First-principles data

Q: What does rev-vdW-DF2 give for 3R-stacked bilayer MoSe$_2$ (AbA BcB) (P$_⊥$ = 4 GPa, sites bottom → top, anions uppercase) (remark: not checked against measurements)?
A: The valence band maximum relative to the vacuum above is -5.097 eV and the conduction band minimum relative to the vacuum above is -4.228 eV.

Q: What does RPBE//rev-vdW-DF2 give for the reaction Ir(CH2CHCHCH2)(Cp)* + H* → Ir(CH2CHCHCH2)* + CpH* on Ir(211) (remark: the barrier may be far too high, as the path may not begin at the reactant's lowest pose; DFT didn't follow the whole path)?
A: The activation barrier from the separately adsorbed reactants is 2.33 eV.

Q: What does harmonic transition-state theory on RPBE//rev-vdW-DF2 give for the isomerization of cyclic C5* to CCCCC* over Ru(10$\bar{1}$5) (ring-C5: a ring of bare carbon atoms)?
A: The log10 of the forward rate constant in s⁻¹ (200 °C) is 11.6, the log10 of the forward rate constant in s⁻¹ (300 °C) is 12.0, the log10 of the forward rate constant in s⁻¹ (400 °C) is 12.2 and the log10 of the backward rate constant in s⁻¹ (300 °C) is -4.0.

Task: estimate the harmonic transition-state theory on optB88-vdW//rev-vdW-DF2 result for the reaction Ti(CH$_3$NCH$_2$)* → Ti* + CH$_3$NCH$_2$* on Al-terminated Al$_3$Ti(110) (remark: the same calculation in rev-vdW-DF2 missed its lab check on barriers).
Answer: log10 of the forward rate constant in s⁻¹ (200 °C) -1.8, log10 of the forward rate constant in s⁻¹ (300 °C) 0.7, log10 of the forward rate constant in s⁻¹ (400 °C) 2.5 and log10 of the backward rate constant in s⁻¹ (300 °C, per site at unit coverages) 11.0

Task: estimate the r²SCAN result for the asymmetric 43.1° grain boundary (3 -15 5)/(13 -9 3) (Σ37) in fluorite CoSi2.
Answer: excess volume per area 0.08 Å, shortest Si-Si distance 2.37 Å, shortest Si-Co distance 2.17 Å and shortest Co-Co distance 2.52 Å

Q: What does HISS give for substitutional molybdenum (MoC) in cubic carbon (C) (Fd$\bar{3}$m) (total spin moment of 0 μB in the +2 charge state and 1 μB in the +1 charge state) (remark: this method missed its lab check)?
A: The transition level above valence band (+2/+1) is 0.25 eV and the transition level below conduction band (+2/+1) is 5.77 eV.

Task: estimate the harmonic transition-state theory on RPBE//rev-vdW-DF2 result for loss of one Cl atom from adsorbed NbCl$_4$ to the surface, forming NbCl$_3$* and Cl*, on Si-terminated NbSi$_2$(10$\bar{1}$2) (remark: the surface itself rearranges; the saddle is mainly another motion than the bond's breaking).
Answer: log10 of the backward rate constant in s⁻¹ (300 °C, per site at unit coverages) 5.6

Task: estimate the r²SCAN ΔSCF result for a Ga atom (neighbours O at 1.83, 1.93, 2.03 and 2.11 Å; H at 1.62 Å; nearest metal In at 3.10 Å; 1.62 Å from the defect) at an O vacancy holding two H (charge 0; as two H on metals; the missing O was bonded to 3 In and 1 Ga; nearest metals Ga at 1.9 Å, In at 2.2 Å, In at 2.3 Å, In at 2.5 Å and In at 3.4 Å) in amorphous In-Ga oxide (In:Ga = 2:1) (remark: not checked against measurements; a learned potential made the glass).
Answer: core-level Ga 2p binding-energy shift (relative to its element's mean in the defect-free film) -0.19 eV

Task: estimate the PBE0-D3(BJ) on r²SCAN+rVV10 geometries result for the reaction Si-O + NH3 → Si-NH2 + H-O of one molecule with one Si-O bond in SiO$_2$ (amorphous, ordinary density, from bond switching) (for one 1.63 Å Si–O bond chosen for its low-energy transition state, attacked Si coordinated by 4 O, leaving O by 2 Si, Si–O–Si angle 133°) (remark: the glass is a bond-switching model).
Answer: calculated gap of the cell at Γ (before the molecule comes) 8.31 eV, calculated gap of the cell at Γ (with the molecule beside it, before it reacts) 7.87 eV, calculated gap of the cell at Γ (at the transition state) 7.17 eV and calculated gap of the cell at Γ (in the product) 7.01 eV

Q: What does r²SCAN-D4//ωB97X-D3(BJ) give for gaseous OsI3 (name: osmium triiodide) (remark: not checked against measurements; probably a little low, as the bonds to iodine come out too short)?
A: The vertical electron affinity is 2.52 eV and the anion vertical detachment energy is 3.33 eV.

Task: estimate the r²SCAN ΔSCF result for an In atom (neighbours O at 2.07, 2.08, 2.12, 2.21, 2.29 and 2.41 Å; nearest metal In at 3.18 Å) in a-InGaZnO (In:Ga:Zn = 2:1:1) (no defects, quench #5) (remark: not checked against measurements; a learned potential made the glass).
Answer: core-level In 3d binding-energy shift (relative to its element's mean in the defect-free film) -0.21 eV

Q: What does r²SCAN give for an yttrium–hydrogen defect pair ($\mathrm{Y_{Sn}}$–$\mathrm{H_{i}}$) in tetragonal tin(II) oxide (charge 0, C4v symmetry, local vibrational mode: the highest of 2, mainly a stretch of Y-H)?
A: The anharmonic fundamental wavenumber (along this mode alone) is 1354 cm-1, the anharmonic first-overtone wavenumber is 2696 cm-1, the anharmonic fundamental wavenumber (with D in place of H) is 967 cm-1, the anharmonic H/D wavenumber ratio is 1.401 and the anharmonic change of the wavenumber (from the harmonic one) is -0.9 %.

Q: What does r²SCAN+rVV10 give for AlCl3 adsorbed on bare RuAl(110) (coverage 1.00 per nm², intact) (remark: at best metastable, as a reacted form is lower in r2SCAN+rVV10; some Bader basins are ill defined)?
A: The net Bader charge on the adsorbate is -0.12 e.

Task: estimate the CCSD(T) with measured sublimation enthalpies and rev-vdW-DF2's formation energy of the solid result for the reaction 2 Ni(tmeda)Cl2(g) + 4 Si2Cl6(g) → Ni2Si(s) + 2 tmeda(g) + 7 SiCl4(g) (tmeda: tetramethylethylenediamine).
Answer: reaction enthalpy at 298 K -2.50 eV

Q: What does rev-vdW-DF2 give for the cyclo-C(CHCH$_3$)CCHCHCH adsorption structure on NiSi(111) with Ni/Si surface termination (remark: this method missed its lab check)?
A: The formation energy (against CH4(g) and H2(g)) is 6.25 eV.

Task: estimate the r²SCAN+rVV10 result for the reaction Al-O + NH3 → Al-NH2 + H-O of one molecule with one Al-O bond in HfAl$_2$O$_5$ with an amorphous structure (lowest obtained in a survey of bonds of the same type) (remark: this method missed its lab check on reaction energies; a learned potential made the glass; the search is unsure in glasses with a metal; includes a lasting rearrangement of the glass).
Answer: reaction energy (from the free gas and the empty glass, negative if favourable) -0.12 eV

Task: estimate the r²SCAN+rVV10 result for wurtzite-type AlN with scandium substituted on 8.33% of the cation sites (zero external stress, single Al$_{44}$Sc$_4$N$_{48}$ SQS cell, concerted ferroelectric switching via layered hexagonal geometry) (remark: this method missed its lab check; real films switch at far lower fields).
Answer: intrinsic coercive field from the path's steepest slope (forward) 26.0 MV/cm and intrinsic coercive field from the path's steepest slope (backward) 26.1 MV/cm

Task: estimate the scalar-relativistic r²SCAN result for an isolated system of one neutral neon atom and one neutral rhodium atom (putative electronic ground state).
Answer: energy of the next electron configuration found above the lowest (2.4 Å apart) 0.10 eV, energy of the next electron configuration found above the lowest (2.6 Å apart) 0.06 eV and energy of the next electron configuration found above the lowest (2.8 Å apart) 0.03 eV

Task: estimate the LAK on r²SCAN geometries result for an In atom (bonded to 6 O; 3.81 Å from the defect) at interstitial H (charge -1; as a hydroxyl; nearest metals In at 2.6 Å, In at 2.6 Å, Zn at 2.7 Å, In at 2.7 Å and In at 2.9 Å) in In-Zn-O in the amorphous phase (In:Zn at. ratio 1:1) (remark: such values missed their lab check, which had only other elements; a learned potential made the glass; it may ionize in a larger cell; metals trap two of the electrons, and in HSE06 such forms are almost never as stable as charge +1).
Answer: quadrupole coupling C_Q of ¹¹⁵In 127 MHz

Task: estimate the r²SCAN+rVV10 result for the etch step *In + *OH + HBr(g) → *In-Br + H2O(g) (HBr turning OH into H2O, with its Br going to In) on amorphous InGaZnO$_4$ with an OH coverage of 6.9 nm⁻² (cell area 1.16 nm²) (remark: one patch of a glass that a learned potential made; the surface is metastable, as it has a lower form).
Answer: zero-point correction to the adsorption energy before reaction 0.05 eV and zero-point correction to the reaction energy (from the separated reactants to the separated products) 0.06 eV

Task: estimate the ωB97M-V//ωB97X-D3(BJ) result for electron ionization of gaseous ZrCl$_4$(NH$_3$) with neutral loss of ZrCl$_4$ to leave NH$_3$⁺ and 2 free electrons (remark: not checked against measurements).
Answer: thermochemical threshold energy at 0 K 11.07 eV

Q: What does r²SCAN+rVV10 give for one Ar atom in Si$_2$N$_2$O with an amorphous structure (most stable site in a single supercell, center 2.42 Å from the nearest unperturbed host atom, shortest guest–host distance d(Ar–O) = 2.61 Å, static) (remark: a learned potential made the glass)?
A: The Bader charge of Ar is -0.01 e, the largest displacement of an atom of the glass is 0.21 Å and the strain energy of the glass is 0.25 eV.

Task: estimate the rev-vdW-DF2 result for SiN(CH$_3$)$_2$/PtSi(011), Si-terminated, axes b < a < c (remark: this method missed its lab check).
Answer: formation energy (against CH4(g), NH3(g), SiH4(g) and H2(g)) 0.58 eV

Task: estimate the r²SCAN+rVV10 result for Ce-doped tetragonal ZrO$_2$ (P42/nmc) with 6.25% of the cation sites substituted (lattice-matched to the polar phase's (001) plane under -3% biaxial strain, own minimum-energy orientation, cation disorder from a single Zr$_{30}$Ce$_2$O$_{64}$ SQS).
Answer: effective coordination number of Ce 7.5, mean bond length of Ce 2.274 Å, effective coordination number of Zr 6.6, mean bond length of Zr 2.142 Å, effective coordination number of O 3.3 and mean bond length of O 2.149 Å

Task: estimate the r²SCAN+rVV10 result for the reaction O-H* + (O)2Hf(NEtMe)2* → (O)3Hf(NEtMe)* + HNEtMe (later ligand exchange; following O-H* + Hf(NEtMe)4 → O-Hf(NEtMe)3* + HNEtMe and then O-H* + O-Hf(NEtMe)3* → (O)2Hf(NEtMe)2* + HNEtMe; the grafted Hf is bonded to three O of the surface) on hydroxylated monoclinic HfO$_2$(001) surface with a bridging OH density of 7.6 nm⁻² (surface supercell of 1.06 nm²) (remark: may be largely strain).
Answer: length of the new Hf-O bond in the product 1.95 Å

Q: What does r²SCAN give for polar Pca2₁ Hf$_{0.5}$Zr$_{0.5}$O$_2$ with cation-site fractions of 12.5% Gd and 12.5% Nb (all stresses relaxed to zero, one SQS model Hf$_{12}$Zr$_{12}$Gd$_4$Nb$_4$O$_{64}$, homogeneous (not domain-wall) switching with polar and spacer layers swapped) (remark: not checked against measurements)?
A: The switching barrier is 24.7 meV per formula unit, the energy of the reversed state relative to the start, with the dopants left in place is -10.2 meV per formula unit and the spontaneous polarization (half the charge switched along c) is 48.9 μC/cm².

Q: What does LC-ωPBE-D3(BJ)/SMD//B3LYP-D4 give for Si–O bond cleavage by aqueous HF$_2$⁻ in the low-k organosilicate cluster model Si(CH$_3$)$_2$(OH)-OH (3 extra explicit H2O, [etchant] = 1 M, associative pathway) (remark: this method missed its lab check; the change with temperature is unreliable)?
A: The log10 of the Eyring rate per bond in s⁻¹ (80 °C, 1 mol/L of etchant) is 1.3.

Q: What does r²SCAN+rVV10 give for a parallel-plate capacitor of wurtzite-type AlN(0001) with both Pt(111) plates grounded (12 cation layers, mismatch taken up by straining the fcc Pt, abrupt interfaces, no domain walls, layers counted from the electrode the polarization points away from) (remark: not checked against measurements; an electrode reconstructed)?
A: The out-of-plane polar cation-anion offset in cation plane 1 is 0.51 Å, the out-of-plane polar cation-anion offset in cation plane 2 is 0.59 Å, the out-of-plane polar cation-anion offset in cation plane 3 is 0.59 Å, the out-of-plane polar cation-anion offset in cation plane 4 is 0.59 Å, the out-of-plane polar cation-anion offset in cation plane 5 is 0.59 Å and the out-of-plane polar cation-anion offset in cation plane 6 is 0.59 Å.

Task: estimate the ωB97M-V//ωB97X-D3(BJ) result for the gas-phase dissociation ScMe2(OH)⁺ → ScMe(OH)⁺ + CH3 (remark: not checked against measurements).
Answer: dissociation energy at 0 K 0.79 eV

Q: What does PBE0-D3(BJ)/SMD//B3LYP-D4 with 12 explicit outer waters give for [NbO(OH)3(H2O)2](aq) + C4H6O6 ⇌ [Nb(C4H4O6)(OH)3(H2O)](aq) + 2 H2O (ligand, in any protonation state: L-tartrate) (remark: not checked against measurements, and ωB97M-V/SMD's mean absolute error on binding constants is 1.8 log units)?
A: The log10 of the equilibrium constant at 25 °C is 7.7.

Q: What does ωB97M-V//ωB97X-D3(BJ) give for the gas-phase ligand exchange Rh(CH2CHCHCH2)Cp + AlCl3 → Rh(CH2CHCHCH2)Cl + AlCpCl2 (remark: not checked against measurements)?
A: The reaction enthalpy at 298 K is 148.8 kJ/mol, the Gibbs energy of reaction at 100 °C and 1 bar is 136.5 kJ/mol, the Gibbs energy of reaction at 200 °C and 1 bar is 133.6 kJ/mol, the Gibbs energy of reaction at 300 °C and 1 bar is 130.9 kJ/mol and the Gibbs energy of reaction at 400 °C and 1 bar is 128.3 kJ/mol.

Task: estimate the rev-vdW-DF2 result for H$_2$O adsorbed on (112)-oriented, Si-terminated tetragonal MoSi$_2$ after prior adsorption of 7.3 O atoms/nm² (A = 1.24 nm²) (remark: the surface itself rearranges; the layer rearranges into a lower form than its reference; the layer has a lower arrangement that the search missed; may include a further rebuilding of the surface).
Answer: shortest bond from adsorbate O to surface Si 1.91 Å and longest O-H bond length within the adsorbate 1.06 Å